Computed values

CoPtNi6 (space group P-6m2), neutral Ni vacancy (site 2 of 2), 24-atom cell
functional: r2SCAN
density of states within about 0.4 eV of the Fermi level: 1.230 states/eV per atom
spin polarisation near the Fermi level: -74.26 %
net spin moment of the cell: 20.11 μB
largest spin moment on one atom: 2.141 μB

Ti5Se4 (space group I4/m, #87), La substitutional on Ti (7-fold site), 6.67% La doping
functional: BEEF-vdW
density of states within about 0.4 eV of the Fermi level: 0.831 states/eV per atom